{"compound": "Cs₂Th₂O₅ (cesium thorium oxide)", "space_group": "C2/m, #12", "method": "r²SCAN", "formation energy [eV per atom]": -3.12}
{"compound": "BaCH4", "space_group": "Pnma", "system": "neutral Ba vacancy", "method": "r²SCAN", "change of the net moment by a vacancy [μB]": 0.00}
{"compound": "intermetallic ScTaMnCo₃(112̄3)", "space_group": "R3m, #160", "method": "r²SCAN", "surface energy [J/m²]": 2.31}
{"compound": "Sb(BF₄)F₄(201)", "space_group": "Cmcm, #63", "method": "r²SCAN+rVV10", "surface energy [J/m²]": 0.12}
{"compound": "Mg3ZnS4", "space_group": "Pmn21", "method": "r²SCAN", "electrons' distance to the next band at their edge [eV]": 1.01, "holes' least distance to the next band, among the states near their edge [eV]": 0.00, "hole mass in the lightest direction [mₑ]": 0.88, "hole mass in the heaviest direction [mₑ]": 2.55, "distance from the holes' edge to the other spin's [eV]": 0.00, "holes' distance to the next band at their edge [eV]": 0.05}
{"compound": "NiGe(OH)6", "space_group": "P21", "system": "neutral O vacancy, O-rich", "method": "r²SCAN+U", "formation energy [eV]": 3.93}
{"compound": "BaSrNdAlSe₅", "space_group": "Fmmm, #69", "method": "r²SCAN", "bulk modulus [GPa]": 51}
{"compound": "VMoN₃ (vanadium molybdenum nitride)", "space_group": "Cmcm, #63", "system": "(010) surface", "method": "r²SCAN", "surface energy [J/m²]": 1.15}
{"compound": "AlPoAt", "space_group": "Pnma", "method": "r²SCAN+rVV10", "formation energy [eV per atom]": -0.40}
{"compound": "BaH2", "space_group": "Fm-3m", "method": "QSGW", "least direct gap by QSGW [eV]": 5.43}
{"compound": "InGaO₃ (indium gallium oxide)", "space_group": "Pnma, #62", "method": "HSE", "computed band gap [eV]": 3.44, "experiment": "InGaO3 (β-Ga2O3 type, C2/m): band gap = 3.3 eV (approximate)"}
{"compound": "NaVN₂ (sodium vanadium nitride)", "space_group": "R32, #155", "method": "r²SCAN", "formation energy [eV per atom]": -0.82}
{"compound": "TaWCN", "space_group": "Pmm2, #25", "method": "r²SCAN", "formation energy [eV per atom]": -0.72}
{"compound": "Ag₂GaO₃ (silver gallium oxide)", "space_group": "C2/m, #12", "system": "(312̄) surface", "method": "r²SCAN", "ionization energy [eV]": 5.93}
{"compound": "Pb2ThO4", "space_group": "I4/mmm", "system": "(001) surface, against: GaAs", "method": "band alignment (HSE06, as a correction to r²SCAN+rVV10)", "barrier for electrons from GaAs by HSE06 at the most stable face [eV]": 1.95, "barrier for holes from GaAs by HSE06 at the most stable face [eV]": -0.54, "limiting barrier from GaAs by HSE06 [eV]": -0.54}
{"compound": "LaBiO₂S", "space_group": "I4mm, #107", "method": "r²SCAN+rVV10", "volume [Å³ per atom]": 18.4}
{"compound": "MnTaN₂ (manganese tantalum nitride)", "space_group": "Cmcm, #63", "system": "(021) surface", "method": "r²SCAN+rVV10", "work function [eV]": 3.99}
{"compound": "HgOS(011)", "space_group": "Ama2, #40", "method": "r²SCAN+rVV10", "semilocal ionisation energy [eV]": 6.88, "semilocal electron affinity [eV]": 4.59}
{"compound": "AlTi₃O₈ (aluminum titanium oxide)", "space_group": "C2/m, #12", "method": "r²SCAN+U", "remark": "the magnetic order is undecided", "largest atomic moment [μB]": 0.65, "magnetisation [T]": 0.09, "size of the spin polarisation at Fermi level [%]": 88, "lead of parallel spins over the best other order [meV per magnetic atom]": -3}
{"compound": "Mo₈Si₁₅S", "space_group": "P4mm, #99", "method": "r²SCAN", "bulk modulus [GPa]": 212}
{"compound": "Hf₃NbSi₄As₄", "space_group": "C2/m, #12", "method": "r²SCAN", "bulk modulus [GPa]": 139}
{"compound": "ThSiO₄", "space_group": "I4₁/amd, #141", "system": "N-for-O substitution", "method": "r²SCAN, against HSE06's band edges", "defect's donor level, below the conduction-band bottom [eV]": 5.39, "defect's acceptor level, above the valence-band top [eV]": 2.51, "depth of N's deepest level [eV]": 2.51}
{"compound": "Cu₂NiSi (copper nickel silicide)", "space_group": "P4/nmm, #129", "system": "(112) surface, spin polarization neglected", "method": "r²SCAN", "work function [eV]": 4.90}
{"compound": "Ta₆Au₅C₄ (tantalum gold carbide)", "space_group": "P3̄m1, #164", "method": "r²SCAN", "shear modulus [GPa]": 92, "Young's modulus [GPa]": 241}